DFT results

| Compound | Space group | Case | Functional | Remark | Result |
|---|---|---|---|---|---|
| ZnTi0.75Ge0.25O3 | R-3 | random alloy | r2SCAN | - | energy of formation -2.42 eV/atom |
| Cu2CdGeTeSe3 | Cm | self-trapped hole | r2SCAN+rVV10 | no self-trapped carrier was found | trapping energy 0.00 eV |